| formula | symmetry | case | method | remark | result |
|---|---|---|---|---|---|
| CaWF6 | Fm-3m | (001) surface, 12.6 Å film | PET-MAD-S 1.6 (machine-learned potential) | - | surface energy 0.26 J/m2 |
| Al4RhIr2Ti | R-3m | (11-20)-oriented surface, 8.5 Å slab | r²SCAN | not the ground state | D(E) averaged from about 0.2 eV below to about 0.2 eV above EF 0.504 states/eV per atom; spin polarisation in the vicinity of the Fermi level 1.95 % |
| 1T-PdSe2 | P-3m1 | sheet, 4 layers | rVV10 | - | D(E) averaged from about 0.2 eV below to about 0.2 eV above EF 0.432 states/eV per atom |
| Ta2W3 | - | (001) film, about 8 Å thick ({100} on the underlying cubic axes), with Nb for the outermost W | HSE12s | - | calculated band gap 0.00 eV |